Calculated properties

When tetragonal Rh₃MoTi₄ (P4/mmm, no. 123) is calculated with rSCAN, the near-Fermi-level density of states (DOS, window half-width ≈ 0.2 eV) is 0.800 states/eV per atom.